DFT results

Compound & Space group & Case & Functional & Average volume per atom [A^3/atom] \\
\hline
CaAl2B2O7 & R32 & at 4 GPa & r2SCAN+D4 & 13 \\